Simulation summary

| formula | system | method | remark | result |
|---|---|---|---|---|
| H-covered AlN(0001)-2×2 with N adatoms | reaction CH3(g) + H* → CH4(g) (abstraction by a radical) at a surface N adatom, 1.00 nm² cell | r²SCAN+rVV10 | this method missed its lab check on barriers; a higher saddle may lie on the way; the barrier may be largely the molecule's release from another site | transition-state energy (relative to the separated reactants) 0.48 eV; reverse barrier (from the adsorbed products) 0.16 eV |
| amorphous Si2N2O network | reaction Si-N + H2S → Si-SH + H-N of one molecule with one Si-N bond, one representative scissile bond of 1.75 Å making angles of 87° and 134° at N, first shells: 1 O and 3 N around the attacked Si, 3 Si around the leaving N | r²SCAN on r²SCAN+rVV10 geometries | barely checked against measurements; a learned potential made the glass; probably about 0.2 eV too low, to judge by coupled cluster on molecules; the attacked bond doesn't fully break | transition-state energy (relative to the free gas and the empty glass) 4.18 eV; activation barrier (from the molecule's lowest state beside the bond) 3.70 eV |
| OSG network (SiCOH) of composition Si30C10O55H30 with a third as many CH3 groups as silicon atoms | reaction Si-O + H2S → Si-SH + H-O of one molecule with one Si-O bond, on average for 3 bonds taken as representative | rev-vdW-DF2 on r²SCAN+rVV10 geometries | barely checked against measurements; the glass is a bond-switching model; probably about 0.2 eV too low, to judge by coupled cluster on molecules; at some sites the attacked bond doesn't fully break | transition-state energy (relative to the free gas and the empty glass) 1.96 eV; activation barrier (from the molecule's lowest state beside the bond) 2.19 eV |
| hydrogenated amorphous silicon-carbon alloy (a-SiC:H) with 42 at.% H (model composition Si40C44H60) | reaction Si-C + CH3OH → Si-OCH3 + H-C of one molecule with one Si-C bond, low-product bond of 1.89 Å, the attacked Si in 4-fold C coordination, the leaving C linked to 1 H and 3 Si at 84°, 113° and 116° to the bond | PBE0-D3(BJ) on r²SCAN+rVV10 geometries | barely checked against measurements; the glass is a bond-switching model; probably about 0.2 eV too low, to judge by coupled cluster on molecules | transition-state energy (relative to the free gas and the empty glass) 1.70 eV; activation barrier (from the molecule's lowest state beside the bond) 1.73 eV |
| BPSG (Si28B6P4O75 model, Si:B:P = 14:3:2) | reaction P=O + HCl → P(Cl)-OH of one molecule with one P=O bond, one typical 1.45 Å bond, attacked P center with r_P–O = 1.45/1.56/1.56/1.58 Å, O of P=O coordinated by 1 P | rev-vdW-DF2 on r²SCAN+rVV10 geometries | barely checked against measurements; the glass is a bond-switching model; probably about 0.2 eV too low, to judge by coupled cluster on molecules; includes a lasting rearrangement of the glass | transition-state energy (relative to the free gas and the empty glass) 0.86 eV |
| (0001) surface of β-Si3N4 covered with 6.0 F/nm² and 6.0 NH/nm² | etch step (*N)2SiF2 + Cl(g) → (*N)SiClF2 + *N• (Cl• breaking the Si-N back bond, from the Si side; once the site has reacted with 1 HF; the site also has a dative bond to *NH2), A = 1.50 nm² per surface cell | HSE06-D3(BJ)//r²SCAN+rVV10 | this method missed its lab check on barriers; any barrier to the etchant's arrival is left out; semilocal DFT tends to lower or remove radicals' barriers; the saddle covers only a later part of the step; the saddle may be that of another motion; without the halogen atom's spin-orbit coupling | transition-state energy (relative to the separated reactants) 0.03 eV |
| amorphous Si52N56H16 (a model of Si-rich SiN:H at 13 at.% H concentration) | reaction Si-H + NH3 → Si-NH2 + H2 of one molecule with one Si-H bond, lowest-lying among such bonds considered | rev-vdW-DF2 on r²SCAN+rVV10 geometries | barely checked against measurements; the glass is a bond-switching model; probably about 0.2 eV too low, to judge by coupled cluster on molecules | transition-state energy (relative to the free gas and the empty glass) 0.76 eV |
| amorphous GeS2 network | reaction Ge-S + H2 → Ge-H + H-S of one molecule with one Ge-S bond, for one representative 2.26 Å Ge–S bond, attacked Ge coordinated by 4 S, leaving S by 2 Ge, Ge–S–Ge angle 82° | r²SCAN on r²SCAN+rVV10 geometries | barely checked against measurements; a learned potential made the glass; probably about 0.2 eV too low, to judge by coupled cluster on molecules | transition-state energy (relative to the free gas and the empty glass) 2.19 eV; activation barrier (from the molecule's lowest state beside the bond) 1.88 eV |